SevenNet-l3i5 (machine-learned potential) gives HfSiC<sub>2</sub> (space group P3m1) a ΔH<sub>f</sub> of -0.11 eV per atom. PBEsol predicts that W4SeTe7 (space group P3m1) (remark: doubtful: it includes the strain energy of another functional's geometry) has a ΔH<sub>f</sub> of -0.10 eV per atom. PBE+D4 predicts that ordered ZnS<sub>0.5</sub>Se<sub>0.5</sub> (space group P3m1) (P3m1 chemical order, 12% hetero-pairs) (remark: doubtful: it includes the strain energy of another functional's geometry) has a ΔH<sub>f</sub> of -0.82 eV per atom. PBE predicts that NbMoN<sub>2</sub> (space group R-3m) (remark: doubtful: it includes the strain energy of another functional's geometry) has a ΔH<sub>f</sub> of -0.69 eV per atom. SevenNet-l3i5 (machine-learned potential) gives HfSn<sub>3</sub>S<sub>8</sub> (space group Pmmm) a ΔH<sub>f</sub> of -0.40 eV per atom. r2SCAN predicts that ordered NiGe<sub>0.25</sub>Si<sub>0.75</sub> (space group P2<sub>1</sub>) has a ΔH<sub>f</sub> of -0.42 eV per atom. PET-OMat-S (machine-learned potential) predicts that Ba<sub>2</sub>MnHgS<sub>4</sub> (space group P4/mmm) has a ΔH<sub>f</sub> of -1.20 eV per atom. MACE-MPA-0 (machine-learned potential) gives CdIn<sub>2</sub>SiO<sub>6</sub> (space group P-6m2) (remark: doubtful: it includes the strain energy of another functional's geometry) a ΔH<sub>f</sub> of -1.66 eV per atom.